{"formula": "Pd6ZnSi", "sg": "I4/mmm", "case": "(100) surface, 10.1 Å film", "xc": "vdW-DF2", "remark": "doubtful", "density of states within about 0.2 eV of the Fermi energy [states/eV per atom]": 0.550}
{"formula": "TaIrCu₃Ni", "sg": "No. 160", "xc": "LDA", "density of states within about 0.4 eV of the Fermi energy [states/eV per atom]": 0.605}
{"formula": "Ta₂W₃Mo₄", "sg": "No. 164", "xc": "r²SCAN", "E_form [eV per atom]": -0.13}
{"formula": "HfZr7C4N", "sg": "R3m", "xc": "PET-MAD-S 1.6 (machine-learned potential)", "Hill shear modulus [GPa]": 96.49, "Young's modulus E in the Hill approximation [GPa]": 233.7, "frequency of the highest optical mode at Γ in the computed cell [cm-1]": 607.5, "Hf₈C₄N–Zr₈C₄N mixing energy (R-3m endmembers as reference) [meV per atom]": -2.407, "Poisson's ratio (Hill)": 0.211, "longitudinal wave velocity of the polycrystalline aggregate [km s⁻¹]": 6.111}
{"formula": "MgGa₂GeN₄", "sg": "No. 121", "xc": "PBEsol+D3", "remark": "doubtful: it includes the strain energy of another functional's geometry", "E_form [eV per atom]": -0.83}
{"formula": "Sc₂ZrAl₆", "sg": "No. 191", "case": "(10-10) surface plane, 19.9 Å film", "xc": "GGA-PBEsol", "surface energy per unit area [J/m2]": 1.40}
{"formula": "Rh₂Pt₃", "sg": "No. 139", "case": "(110) surface plane, 7.7 Å film", "xc": "LDA", "density of states within about 0.2 eV of the Fermi energy [states/eV per atom]": 1.696}
{"formula": "Co3Ga2Al", "sg": "P4/mmm", "case": "neutral Co vacancy (next to 4 Al and 4 Ga), 24-atom cell", "xc": "GGA-PBEsol", "average outward relaxation of the first-neighbor shell around the defect [Å]": -0.062, "largest host-atom relaxation distance [Å]": 0.075}